DFT results

crystal; symmetry; theory; result
Ti₂AlB₂N₂; No. 166; DFT (r2SCAN); cell volume per atom 8.8 Å^3/atom
Cs₆Ta₅ReOCl₄F₃₀; No. 1; DFT (r2SCAN); r2SCAN electronic dielectric constant 2.31